Q: What does HSE06@PBE give for AlB2N3 (Cmcm) (under 4 GPa pressure)?
A: The computed VBM–CBM gap is 4.09 eV.